With r2SCAN+rVV10, we obtain for rhombohedral LiSc<sub>2</sub>Po<sub>2</sub>Te<sub>2</sub> in R-3m a magnetization M of 0.00 Bohr magnetons per atom.
With r2SCAN+rVV10, we obtain for monoclinic TiTaS<sub>4</sub> in Cm a ρ of 5.04 g/cm^3, an energy relative to competing phases of 96 meV/atom, an energy of cohesion of 5.53 eV atom⁻¹ and a density of states at the Fermi energy of 0.18 per eV per atom.
With r²SCAN, we obtain for hexagonal CaMgNi in P-62m a magnetization M of 0.00 Bohr magnetons per atom.
With r²SCAN, we obtain for witherite (BaCO3) in Pnma a ρ of 4.29 g/cm^3, an energy relative to competing phases of -391 meV/atom and an energy of cohesion of 6.09 eV atom⁻¹. In experiments on BaCO3 (Pnma), the density is 4.29 g/cm³ (witherite).
Calculations on CsMnO4 in F-43m with r²SCAN yield a formation enthalpy of -1.56 eV atom⁻¹.
Calculations on orthorhombic BiPO<sub>4</sub> (bismuth phosphate) in C222<sub>1</sub> with r²SCAN yield a magnetization M of 0.00 Bohr magnetons per atom.
Calculations on monoclinic Sr<sub>2</sub>YSbO<sub>6</sub> in C2/m with r²SCAN yield a hydrogenic donor binding energy of 27.55 meV, a donor Bohr radius of 14.5 Å and a static permittivity ε<sub>s</sub> in the screened Coulomb potential of a point charge of 17.8.
Calculations on tetragonal LaScSb in I4/mmm with r2SCAN+rVV10, with faces that a learned potential relaxed and DFT didn't yield a 5 nm particle formation energy from slabs optimized with a machine learning potential rather than DFT of -0.798 eV atom⁻¹.